Calculated properties

LDA on r²SCAN+rVV10 geometries gives a freestanding ZrO2 membrane with (111) faces and 6 cation layers, derived from the monoclinic P21/c polymorph (bare, La_Zr and H_i co-doping, 1 and 1 per 49 Å² cell, dopants in the first cation layer at the surface) (remark: not checked against measurements) a dissolution energy of hexagonal La2O3 together with H2O (displaced host cations form monoclinic ZrO2) of -1.997 eV per La and a doping-induced shift of the dopant-side vacuum level relative to the far-side vacuum level of -0.98 eV.

r²SCAN+rVV10 gives a free-standing (-111) film of 6 cation layers cut from monoclinic (P21/c) Hf0.5Zr0.5O2 (Hf and Zr in alternate planes, with 2 H2O taken up on each face, doped with 2 La for Hf and 1 O vacancy per 44 Å² cell, dopants in the second cation layer at the face with the higher vacuum level before doping) (remark: not checked against measurements) a La solution energy with hexagonal La2O3 as reactant and monoclinic HfO2 as product of 0.814 eV per La.